Computed values

crystal	case	method	remark	initial-state part of the F 1s shift (relative to F bonded to Cl in gaseous ClF3, a mean over 3 such atoms) [eV]
bare, unpassivated amorphous InGaZnO4	F atom (in ClF2; bonded to Cl) of reacted ClF3 (split into ClF2 (on In and O) and F (on Zn)), adsorption density 0.86 nm⁻²	r²SCAN ΔSCF on r²SCAN+rVV10 geometries	not checked against measurements; one small patch, and a learned potential made the glass; other products may be lower	0.92